A Zn atom (neighbours O at 1.89, 1.96 and 2.02 Å; H at 1.68 Å; nearest metal Zn at 2.73 Å; 1.68 Å from the defect) at an O vacancy holding one H (charge +1; as H on metal; the missing O was bonded to 1 In and 3 Zn; nearest metals Zn at 1.7 Å, In at 1.9 Å, Zn at 2.2 Å, Zn at 2.7 Å and In at 3.3 Å) in amorphous indium-zinc oxide (1:2 In:Zn) was studied in r2SCAN ΔSCF (remark: not checked against measurements; a learned potential made the glass; without the cell's charged background, about 0.2 eV higher per unit of positive charge), where its Zn 2p binding energy relative to the average for zinc in the defect-free film equals 0.64 eV.
An O atom (bonded to 1 In and 3 Ga; to 1 In and 2 Ga without the defect; 2.65 Å from the defect) at an O vacancy holding one H (charge -1; as H on metal; the missing O was bonded to 4 Ga; nearest metals Ga at 1.4 Å, Ga at 1.8 Å, Ga at 2.3 Å, Ga at 2.5 Å and Ga at 3.3 Å) in amorphous indium-gallium oxide (1:5 In:Ga) was studied in r2SCAN (remark: such values missed their lab check; a learned potential made the glass; it may ionize in a larger cell; metals trap two of the electrons, and in HSE06 such forms are almost never as stable as charge +1), where its C_Q (e²qQ/h) of ¹⁷O equals 3.15 MHz and its asymmetry parameter η of the electric field gradient tensor equals 0.60.
Within LDA, polar orthorhombic (Pca21) Hf0.5Zr0.5O2 with Ca on 6.25% of the cation sites and Ta on 12.5% of the cation sites (stress-free, one quasi-random Hf13Zr13Ta4Ca2O64 cell) (remark: not checked against measurements) is found to have a unit-cell dimension a of 5.199 Å, a unit-cell edge b of 4.990 Å and a c lattice parameter of 5.019 Å.
Within RPBE on rescaled rev-vdW-DF2 geometries, Mg substituted for one Si atom 2.7 Å below the Si-terminated hexagonal MoSi2(10-11) surface (remark: the same calculation in rev-vdW-DF2 missed its lab check on pure metals) is found to have an energy to replace one silicon atom with magnesium using the elemental solids as reservoirs of 1.25 eV and a solute segregation energy (zero at the corresponding site 4.5 Å deep, negative where this site is more stable) of -0.13 eV.
The reaction O-H* + O-Zn(OH)* → (O)2Zn* + H2O (condensation; following O-H* + ZnMe2 → O-ZnMe* + CH4 and then O-ZnMe* + H2O → O-Zn(OH)* + CH4; the grafted Zn is bonded to one O and one OH of the surface) on OH-covered wurtzite ZnO(0001) with 5.6 bridging OH groups per nm² (slab model with a 1.08 nm² lateral cell) was studied in HSE06-D3(BJ)//r2SCAN+rVV10 (remark: not checked against measurements; may be largely strain; the polar slab has an unscreened field), where its ΔE‡ equals 1.20 eV, its ΔE‡_rev (adsorbed products) equals -0.01 eV and its ΔE‡_overall, largest rise from any state to a subsequent one, desorption step included equals 2.02 eV.
Within HSE06, W on a lattice site (WC) in C (Fd-3m) (charge -1, spin 1/2, about D2d symmetry, nucleus: W with 12 C at 1.86 to 2.60 Å, part of the defect and with the most spin) (remark: transition-metal guests' couplings missed their lab check; much of the isotropic part may be the PAW potential's error; the PAW potential made test molecules' isotropic parts too large; the orbital term is left out, and may be large; the isotropic part lacks core polarization; in a test radical the isotropic part was over 25% off the all-electron value) is found to have a ¹⁸³W hyperfine tensor principal value of smallest magnitude of -36.2 MHz, a ¹⁸³W hyperfine tensor principal value of intermediate magnitude of -103 MHz and an A(¹⁸³W) principal value (largest in magnitude) of -103 MHz.
CH3OH(ads) → CH3O(ads) + H(ads) on Me-amd-precovered (2.4 nm⁻²) Ru(10-15) (1.69 nm² cell, Me-amd: N,N'-dimethylacetamidinate) was studied in harmonic transition-state theory on rev-vdW-DF2 (remark: this method missed its lab check on clean surfaces' barriers; any barrier to entering the layer is left out), where its log10 γ (reaction probability per gas-phase collision with the surface, no blocking by the layer, 300 °C) equals -1.7.
the aqueous cleavage of the Si-N bond of Si(OH)2F-NHSiH3 (a cluster model of silicon nitride) by H2PO4⁻ (3 further explicit waters, etchant at 1 mol/L, associative path) was studied in r2SCAN-D4/SMD//B3LYP-D4 (remark: this method missed its lab check), where its G(reactant complex) − G(separated reactants) at 25 °C equals -8.6 kJ/mol, its ΔG of TS1 for Si-O bond formation at 25 °C with respect to the separate reactants equals 13.0 kJ/mol, its free energy of intermediate 1 (adduct) at 25 °C with respect to the separated reactants equals 2.5 kJ/mol, its free energy of the hydrogen-transfer transition state TS2 with respect to the isolated reactants at 25 °C equals 24.4 kJ/mol, its G(INT2, adduct) − G(separated reactants) at 25 °C equals -3.8 kJ/mol and its ΔG(separated reactants → Si-N cleavage TS3) at 25 °C equals 2.2 kJ/mol.
A Rh interstitial (Rh(i)) in wurtzite GaN (charge -1, atom: Ga with 4 N at 1.93 to 2.01 Å and 1 Rh at 2.49 Å, 2.5 Å from the defect) was studied in r2SCAN ΔSCF (remark: such values missed their lab check, which had only other elements), where its Ga 2p binding energy shift with respect to the pristine bulk equals -0.84 eV, its initial-state Ga 2p binding-energy shift with respect to the pristine crystal equals -0.70 eV and its ΔEB(Ga 2p) due to final-state effects (vs. the pristine host) equals -0.14 eV.
Within LDA on r2SCAN+rVV10 geometries, a wurtzite Al0.67Sc0.33N(0001) film sandwiched between two Mo(110) electrodes under short-circuit boundary conditions (8 cation planes thick, ordered alloy with zigzag chains of the rarer cation, bcc Mo strained to fit the film, abrupt single-domain model, with 1/3 N added for each outermost cation at its top interface, polarized away from the top interface) (remark: not checked against measurements; an electrode reconstructed) is found to have a top-interface n-type SBH change from its stoichiometric value of 0.10 eV.
a zero-bias junction of FE Hf0.5Zr0.5O2(001) (Pca2_1) with O-terminated RuO2(100) on both sides (8 cation planes thick, ordered alloy, rutile RuO2 strained to fit the film, abrupt single-domain model, polarization counted from cubic fluorite, with 1/2 O removed and 1/2 F added for each outermost cation at its top interface, polarized away from the top interface) was studied in r2SCAN+rVV10 (remark: not checked against measurements; sensitive to spin), where its electric displacement field at the center of the film equals 38.4 μC cm⁻².
the dissociation of cyclo[CH(SiCl)CHCHCHCH]* into cyclo[CH(Si)CHCHCHCH]* and Cl* on Sc/Si-terminated ScSi(010) (c < a < b setting) was studied in harmonic transition-state theory on optB88-vdW//rev-vdW-DF2 (remark: the same calculation in rev-vdW-DF2 missed its lab check on barriers), where its log10(k1/s⁻¹), forward step, T = 200 °C equals 12.4, its log10(k1/s⁻¹), forward step, T = 300 °C equals 12.4, its log10(k1/s⁻¹), forward step, T = 400 °C equals 12.4 and its log10 of the reverse reaction rate per site in s⁻¹ at unit coverages and 300 °C equals -3.9.